When zirconium-vacancy-assisted migration of zirconium-site niobium in rock-salt zirconium mononitride (Fm$\bar{3}$m, #225) (path: the lowest for long-range travel) is calculated with RPBE (remark: a rival form or path lies close; not checked against measurements), the activation volume for migration (positive when the barrier increases with pressure) is 8.7 Å³, the strain derivative of the migration barrier for biaxial strain in the (001) plane (tensile positive), minimum over orientations is -323 meV/%, the dE_m/dε for in-plane biaxial strain, (001) plane (ε > 0 in tension, max. over orientations) is -140 meV/%, the smallest signed change in migration barrier per unit tensile strain over all orientations, uniaxial stress along [100] is -133 meV/% and the max. dE_m/dε over orientations (uniaxial stress ∥ [100], tensile ε > 0) is 18 meV/%.
When migration of the boron interstitial in aluminium arsenide (path: the lowest for long-range travel, charge -1) is calculated with DFT-r2SCAN (remark: a rival form or path lies close; not checked against measurements), the activation volume for migration (positive when the barrier increases with pressure) is -6.6 Å³, the strain derivative of the migration barrier for biaxial strain in the (001) plane (tensile positive), minimum over orientations is -29 meV/%, the dE_m/dε for in-plane biaxial strain, (001) plane (ε > 0 in tension, max. over orientations) is 96 meV/%, the smallest signed change in migration barrier per unit tensile strain over all orientations, uniaxial stress along [110] is -114 meV/% and the max. dE_m/dε over orientations (uniaxial stress ∥ [110], tensile ε > 0) is 91 meV/%.
We ran DFT-r2SCAN on migration of the copper interstitial in bixbyite scandium(III) oxide (path: the lowest for long-range travel, charge +2) (remark: a rival form or path lies close; not checked against measurements) and found that its activation volume for migration (positive when the barrier increases with pressure) is 1.9 Å³.
We ran DFT-HSE06 on migration of the nitrogen interstitial in cassiterite (stannic oxide) (path: the lowest for long-range travel along one line, charge +1) (remark: a change of spin could lower the barrier; a rival form or path lies close; not checked against measurements) and found that its activation volume for migration (positive when the barrier increases with pressure) is -3.2 Å³.